First-principles data

Zr4RuAlN2 [P-6m2] was studied in DFT (r2SCAN), where its ab-plane electron-phonon resistivity at 300 K equals 49.66 μΩ-cm, its phonon contribution to the c-axis resistivity at 300 K equals 75.95 μΩ-cm, its λ_ep equals 0.543 and its 300 K electron mean free path equals 3.708 nm.
Within DFT (r2SCAN), trigonal Ta2Nb4C3 [P3m1] is found to have an ab-plane electron-phonon resistivity at 300 K of 21.61 μΩ-cm, a phonon contribution to the c-axis resistivity at 300 K of 18.81 μΩ-cm, a λ_ep of 0.206 and a 300 K electron mean free path of 14.16 nm.